{"formula": "PtAl₂", "sg": "Fm3̄m, No. 225", "case": "Oᵢ, another low-energy site, O next to 3 Al, host Pt displaced off lattice sites, 1.15 Å from the nearest ideal Pt site", "xc": "r²SCAN", "remark": "rough, from a coarse k-mesh", "Ω_rel [Å³]": 5.6}
{"formula": "diamond-cubic Ge", "sg": "Fd3̄m, No. 227", "case": "Hᵢ-V_{Ge} associate, lowest-energy structure taken separately for each charge", "xc": "HSE06", "remark": "the spin is unsure", "relaxation volume of the defect with charge -1, electron chemical potential at the VBM [Å³]": -9.0, "defect relaxation volume in charge state -1 at E_F = E_CBM [Å³]": -17.2, "∂E^f/∂ε_biax, (001) plane, tensile ε > 0, q = -1, E_F = VBM [meV/%]": 53, "minimum ∂E_form/∂ε over orientations, uniaxial tension along [110] with lateral relaxation, charge state -1, Fermi level at E_v [meV/%]": -2, "maximum strain derivative of the defect formation energy over orientations, uniaxial tension along [110], charge state -1, Fermi level at the VBM [meV/%]": 54}
{"formula": "rutile SnO₂", "sg": "P4₂/mnm, No. 136", "case": "Sb_{Sn}-Ga_{Sn} associate, lowest-energy structure taken separately for each charge", "xc": "HSE06", "remark": "not checked against measurements", "relaxation volume of the defect with charge +1, electron chemical potential at the VBM [Å³]": -6.1, "defect relaxation volume in charge state +1 at E_F = E_CBM [Å³]": 2.7}
{"formula": "sapphire (Al₂O₃)", "case": "V_{O}-Ga_{Al} associate, lowest-energy structure taken separately for each charge", "xc": "DD-r2SCAN", "remark": "not checked against measurements", "relaxation volume of the defect with charge +2, electron chemical potential at the VBM [Å³]": 6.0, "defect relaxation volume in charge state +2 at E_F = E_CBM [Å³]": 22.1, "∂E^f/∂ε_biax, (001) plane, tensile ε > 0, q = +2, E_F = VBM [meV/%]": -11, "minimum ∂E_form/∂ε over orientations, uniaxial tension along [100] with lateral relaxation, charge state +2, Fermi level at E_v [meV/%]": -14, "maximum strain derivative of the defect formation energy over orientations, uniaxial tension along [100], charge state +2, Fermi level at the VBM [meV/%]": 3}
{"formula": "zinc blende InP", "sg": "F4̄3m, No. 216", "case": "V_{P}-N_{P} associate, lowest-energy structure taken separately for each charge", "xc": "HSE06", "remark": "an unsure charge correction", "relaxation volume of the defect with charge +3, electron chemical potential at the VBM [Å³]": 3.3, "defect relaxation volume in charge state +3 at E_F = E_CBM [Å³]": 45.9}
{"formula": "baddeleyite-type HfO₂", "case": "Nb_{Hf}-Lu_{Hf} associate, lowest-energy structure taken separately for each charge", "xc": "r²SCAN", "remark": "not checked against measurements", "relaxation volume of the defect with charge -1, electron chemical potential at the VBM [Å³]": 4.3, "defect relaxation volume in charge state -1 at E_F = E_CBM [Å³]": 3.5}
{"formula": "zircon-type HfSiO₄", "case": "Ti_{Hf}-B_{Si} associate, lowest-energy structure taken separately for each charge", "xc": "DD-r2SCAN", "remark": "the pair may not be bound; not checked against measurements", "relaxation volume of the defect with charge -3, electron chemical potential at the VBM [Å³]": 1.8, "defect relaxation volume in charge state -3 at E_F = E_CBM [Å³]": -9.9}
{"formula": "Ti", "sg": "P63/mmc", "case": "N migration by the interstitial mechanism, at the highest saddle for diffusion in three dimensions, N next to 5 Ti", "xc": "r²SCAN", "remark": "rough, from a coarse k-mesh", "Ω_rel [Å³]": 7.6}
{"formula": "hexagonal GeO₂", "case": "Mgᵢ, most stable configuration on the diffusion path", "xc": "GGA-PBEsol", "remark": "a rival form or path lies close; not checked against measurements", "relaxation volume of the defect with charge +2, electron chemical potential at the VBM [Å³]": 5.5, "defect relaxation volume in charge state +2 at E_F = E_CBM [Å³]": 15.5}
{"formula": "B3 AlAs", "case": "V_{Al}-Ge_{Al} associate, most stable configuration on the diffusion path", "xc": "GGA-PBEsol", "remark": "not checked against measurements", "relaxation volume of the defect with charge -2, electron chemical potential at the VBM [Å³]": -16.8, "defect relaxation volume in charge state -2 at E_F = E_CBM [Å³]": -9.4}
{"formula": "ZnTe", "sg": "F-43m", "case": "Sb on Zn's site, in its lowest form at each charge", "xc": "HSE06", "remark": "not checked against measurements", "relaxation volume of the defect with charge +1, electron chemical potential at the VBM [Å³]": 28.7, "defect relaxation volume in charge state +1 at E_F = E_CBM [Å³]": 46.2, "∂E^f/∂ε_biax, (001) plane, tensile ε > 0, q = +1, E_F = VBM [meV/%]": -79, "dE_f/dε (uniaxial stress ∥ [110], tensile ε > 0, q = +1, E_F = E_VBM) [meV/%]": -39}
{"formula": "2H-AlN", "case": "Ti_{Al}-Si_{Al} associate, lowest-energy structure taken separately for each charge", "xc": "r²SCAN", "remark": "not checked against measurements", "defect relaxation volume for q = 0 [Å³]": 3.1, "biaxial strain coefficient of the formation energy, (001) plane, tensile strain positive, charge state q = 0 [meV/%]": -138, "minimum ∂E_form/∂ε over orientations, uniaxial tension along [100] with lateral relaxation, charge state 0 [meV/%]": -70, "strain sensitivity of the defect formation energy under [100] uniaxial tensile stress, signed maximum over orientations (q = 0) [meV/%]": -36}
{"formula": "zinc blende GaAs", "sg": "F4̄3m, No. 216", "case": "Ga_{As}, lowest-energy structure taken separately for each charge", "xc": "DD-r2SCAN", "remark": "the spin is unsure", "defect relaxation volume for q = 0 [Å³]": 7.1, "biaxial strain coefficient of the formation energy, (001) plane, tensile strain positive, charge state q = 0 [meV/%]": -38, "minimum ∂E_form/∂ε over orientations, uniaxial tension along [110] with lateral relaxation, charge state 0 [meV/%]": -50, "strain sensitivity of the defect formation energy under [110] uniaxial tensile stress, signed maximum over orientations (q = 0) [meV/%]": 13}
{"formula": "RhSi", "sg": "Pnma, No. 62", "case": "Cᵢ, another low-energy site, C with 1 Si and 3 Rh neighbors, 1.50 Å from the nearest ideal Si lattice position", "xc": "r²SCAN", "remark": "rough, from a coarse k-mesh", "Ω_rel [Å³]": 9.6}
{"formula": "baddeleyite (ZrO₂)", "case": "Ge_{Zr}-C_{O} associate, lowest-energy structure taken separately for each charge", "xc": "DD-r2SCAN", "remark": "not checked against measurements", "relaxation volume of the defect with charge +4, electron chemical potential at the VBM [Å³]": 3.3, "defect relaxation volume in charge state +4 at E_F = E_CBM [Å³]": 4.5, "∂E^f/∂ε_biax, (001) plane, tensile ε > 0, q = +4, E_F = VBM [meV/%]": -46, "dE_f/dε (uniaxial stress ∥ [100], tensile ε > 0, q = +4, E_F = E_VBM) [meV/%]": 51}
{"formula": "BN", "sg": "F4̄3m, No. 216", "case": "Hᵢ-Mg_{B} associate, lowest-energy structure taken separately for each charge", "xc": "DD-r2SCAN", "remark": "not checked against measurements", "relaxation volume of the defect with charge -2, electron chemical potential at the VBM [Å³]": 14.9, "defect relaxation volume in charge state -2 at E_F = E_CBM [Å³]": 13.7, "(dE_f/dε_∥)_min over orientations, (001) biaxial strain, tension positive, q = -2, E_F = E_VBM [meV/%]": -609, "largest (most positive) strain derivative of the formation energy among defect orientations, (001) biaxial tension, charge state -2, Fermi level at the valence band maximum [meV/%]": -574, "minimum ∂E_form/∂ε over orientations, uniaxial tension along [110] with lateral relaxation, charge state -2, Fermi level at E_v [meV/%]": -327, "maximum strain derivative of the defect formation energy over orientations, uniaxial tension along [110], charge state -2, Fermi level at the VBM [meV/%]": -285}
{"formula": "4H-SiC", "case": "V_{C}-Al_{Si} associate, lowest-energy structure taken separately for each charge", "xc": "r²SCAN", "remark": "not checked against measurements", "defect relaxation volume for q = 0 [Å³]": 1.6, "biaxial strain coefficient of the formation energy, (001) plane, tensile strain positive, charge state q = 0 [meV/%]": 53, "minimum ∂E_form/∂ε over orientations, uniaxial tension along [100] with lateral relaxation, charge state 0 [meV/%]": 14, "strain sensitivity of the defect formation energy under [100] uniaxial tensile stress, signed maximum over orientations (q = 0) [meV/%]": 36}
{"formula": "beta-Ga2O3", "sg": "C2/m", "case": "S on O's site next to interstitial Ga, in its lowest form at each charge", "xc": "r²SCAN", "remark": "not checked against measurements", "relaxation volume of the defect with charge +1, electron chemical potential at the VBM [Å³]": 32.9, "defect relaxation volume in charge state +1 at E_F = E_CBM [Å³]": 40.2, "∂E^f/∂ε_biax, (001) plane, tensile ε > 0, q = +1, E_F = VBM [meV/%]": -404, "dE_f/dε (uniaxial stress ∥ [100], tensile ε > 0, q = +1, E_F = E_VBM) [meV/%]": -73}
{"formula": "alpha-quartz SiO₂", "sg": "P3₂21, No. 154", "case": "Oᵢ-Sn_{Si} associate, lowest-energy structure taken separately for each charge", "xc": "DD-r2SCAN", "remark": "not checked against measurements", "relaxation volume of the defect with charge +2, electron chemical potential at the VBM [Å³]": 18.0, "defect relaxation volume in charge state +2 at E_F = E_CBM [Å³]": 59.4}
{"formula": "anatase (TiO₂)", "case": "Cuᵢ, most stable configuration on the diffusion path", "xc": "r²SCAN", "remark": "not checked against measurements", "relaxation volume of the defect with charge +1, electron chemical potential at the VBM [Å³]": 7.0, "defect relaxation volume in charge state +1 at E_F = E_CBM [Å³]": 6.4}
{"formula": "zinc-blende CdTe", "sg": "F-43m", "case": "Ti on Cd's site, in its lowest form at each charge", "xc": "HSE06", "remark": "not checked against measurements", "relaxation volume of the defect with charge +1, electron chemical potential at the VBM [Å³]": -0.3, "defect relaxation volume in charge state +1 at E_F = E_CBM [Å³]": 13.5, "(dE_f/dε_∥)_min over orientations, (001) biaxial strain, tension positive, q = +1, E_F = E_VBM [meV/%]": -3, "largest (most positive) strain derivative of the formation energy among defect orientations, (001) biaxial tension, charge state +1, Fermi level at the valence band maximum [meV/%]": 9, "minimum ∂E_form/∂ε over orientations, uniaxial tension along [110] with lateral relaxation, charge state +1, Fermi level at E_v [meV/%]": -2, "maximum strain derivative of the defect formation energy over orientations, uniaxial tension along [110], charge state +1, Fermi level at the VBM [meV/%]": 4}
{"formula": "B1 MgO", "case": "Ti_{Mg}-Ga_{Mg} associate, lowest-energy structure taken separately for each charge", "xc": "r²SCAN", "remark": "the pair may not be bound; not checked against measurements", "relaxation volume of the defect with charge +2, electron chemical potential at the VBM [Å³]": 3.4, "defect relaxation volume in charge state +2 at E_F = E_CBM [Å³]": 23.0}
{"formula": "Pt", "sg": "Fm3̄m, No. 225", "case": "Brᵢ, ground-state configuration, Br adjacent to 4 Pt", "xc": "r²SCAN", "remark": "run without spin, though r2SCAN would give the crystal moments; rough, from a coarse k-mesh", "Ω_rel [Å³]": 31.9}
{"formula": "bixbyite Sc₂O₃", "case": "N_{O}-Al_{Sc} associate, lowest-energy structure taken separately for each charge", "xc": "r²SCAN", "remark": "not checked against measurements", "relaxation volume of the defect with charge +2, electron chemical potential at the VBM [Å³]": -0.5, "defect relaxation volume in charge state +2 at E_F = E_CBM [Å³]": 2.1}
{"formula": "wurtzite GaN", "sg": "P6₃mc, No. 186", "case": "Gaᵢ-Cd_{Ga} associate, lowest-energy structure taken separately for each charge", "xc": "r²SCAN", "remark": "not checked against measurements", "defect relaxation volume for q = 0 [Å³]": 25.9, "biaxial strain coefficient of the formation energy, (001) plane, tensile strain positive, charge state q = 0 [meV/%]": -275, "minimum ∂E_form/∂ε over orientations, uniaxial tension along [100] with lateral relaxation, charge state 0 [meV/%]": -126, "strain sensitivity of the defect formation energy under [100] uniaxial tensile stress, signed maximum over orientations (q = 0) [meV/%]": -76}
{"formula": "Zr₃Al", "sg": "Pm3̄m, No. 221", "case": "additional atom of zirconium, on an Al site, having kicked out the Al atom", "xc": "r²SCAN", "remark": "a host atom left its site as it relaxed", "Ω_rel (supercell size: 216 sites) [Å³]": 36.3, "shortest defect–Al distance [Å]": 3.04}
{"formula": "wurtzite BeO", "case": "V_{O}-F_{O} associate, lowest-energy structure taken separately for each charge", "xc": "DD-r2SCAN", "remark": "not checked against measurements", "relaxation volume of the defect with charge -1, electron chemical potential at the VBM [Å³]": 4.4, "defect relaxation volume in charge state -1 at E_F = E_CBM [Å³]": -3.7, "∂E^f/∂ε_biax, (001) plane, tensile ε > 0, q = -1, E_F = VBM [meV/%]": 44, "minimum ∂E_form/∂ε over orientations, uniaxial tension along [100] with lateral relaxation, charge state -1, Fermi level at E_v [meV/%]": 16, "maximum strain derivative of the defect formation energy over orientations, uniaxial tension along [100], charge state -1, Fermi level at the VBM [meV/%]": 17}
{"formula": "Pd", "sg": "Fm-3m", "case": "He trapped at a vacancy, He next to 12 Pd", "xc": "r²SCAN", "remark": "run without spin, though r2SCAN would give the crystal moments; rough, from a coarse k-mesh", "Ω_rel [Å³]": -2.2}
{"formula": "Ni₂Si", "sg": "Pnma, No. 62", "case": "Br bound to the Si vacancy, Br adjacent to 10 Ni", "xc": "r²SCAN", "remark": "rough, from a coarse k-mesh", "Ω_rel [Å³]": 9.5}
{"formula": "cubic Y2O3", "sg": "Ia-3", "case": "interstitial Sn, in the lowest form on its migration path", "xc": "r²SCAN", "remark": "an unsure charge correction; not checked against measurements", "relaxation volume of the defect with charge +4, electron chemical potential at the VBM [Å³]": 14.8, "defect relaxation volume in charge state +4 at E_F = E_CBM [Å³]": 32.2}
{"formula": "c-In₂O₃", "case": "N_{O}-Ga_{In} associate, lowest-energy structure taken separately for each charge", "xc": "HSE06", "remark": "not checked against measurements", "relaxation volume of the defect with charge -1, electron chemical potential at the VBM [Å³]": -4.8, "defect relaxation volume in charge state -1 at E_F = E_CBM [Å³]": -10.8, "(dE_f/dε_∥)_min over orientations, (001) biaxial strain, tension positive, q = -1, E_F = E_VBM [meV/%]": 50, "largest (most positive) strain derivative of the formation energy among defect orientations, (001) biaxial tension, charge state -1, Fermi level at the valence band maximum [meV/%]": 56, "minimum ∂E_form/∂ε over orientations, uniaxial tension along [110] with lateral relaxation, charge state -1, Fermi level at E_v [meV/%]": 7, "maximum strain derivative of the defect formation energy over orientations, uniaxial tension along [110], charge state -1, Fermi level at the VBM [meV/%]": 27}
{"formula": "Mo3Si", "sg": "Pm-3n", "case": "interstitial P, most stable site, P next to 1 Si and 3 Mo, host Si displaced off the lattice sites", "xc": "r²SCAN", "remark": "rough, from a coarse k-mesh", "Ω_rel [Å³]": 20.5}